Computed values

Task: estimate the PBE result for Ti2CN (Pmm2) (+1.2% biaxial strain in the (100) plane).
Answer: cell volume per atom 10.5 Å3/atom